Simulation summary

1. CSe₅Y₆ [C2/m, #12]: PBEsol density of states within about 0.4 eV of the Fermi level 0.394 states/eV per atom
2. BaCu₂Si [Pmmn, #59], (100)-oriented surface, 8.3 Å thick layer: r²SCAN work function 2.87 eV
3. AgAu₂Cu₂Pd₂ [C2/m, #12], (001)-oriented surface, 11.8 Å thick layer: HSEsol work function 4.78 eV
4. Ag₂CrGaO₄ [C2/m, #12], neutral Ag monovacancy, 32 atoms per supercell: LDA calculated widest gap near the Fermi level 0.725 eV, calculated gap between filled and empty levels 0.000 eV
5. BaPdIn [P-62m], (10-10) surface, 20.1 Å film: HISS calculated band gap 0.00 eV
6. MgRu₂V [P4/mmm, #123], (110)-oriented surface, 8.4 Å thick layer: r2SCAN+rVV10 density of states within about 0.2 eV of the Fermi level 0.760 states/eV per atom
7. NbPtTaTe₆ [Cm, #8]: r²SCAN (remark: doubtful: it includes the strain energy of another functional's geometry) energy of formation -0.43 eV per atom
8. BiCu₄Sn₃ [Pmm2, #25], Bi-site Sb, 1-in-4 replacement: r²SCAN substitution energy -0.32 eV